Calculated properties

Formula; Space group; Method; Remark; Energy of mixing from NiMn and CoMn in the Pm-3m structure [meV/atom]
tetragonal CoNiMn2; P4/mmm; DFT-PBEsol; doubtful; 10.37